Tl2MgSnO6 (R3) by DFT (r2SCAN) => theoretical lowest direct bandgap including spin-orbit interaction 1.01 eV